First-principles data

formula, case, functional, remark, excess stress per face along the cell's 5.01 Å edge (positive if tensile) [N/m], excess stress per face perpendicular to the cell's 5.01 Å edge (positive if tensile) [N/m], magnitude of the shear excess stress per face along the cell's 5.01 Å edge [N/m]
"freestanding (001)-oriented HfO2 thin film 6 cation layers thick, cut from the ferroelectric orthorhombic Pca2_1 phase", "polar axis along c, uptake of 2 HCl per face per 26 Å² cell, face polarity as cut", r2SCAN+rVV10, "not checked against measurements; the film left that phase as it relaxed, and what it became depends on the search", -11.91, -2.74, 0.02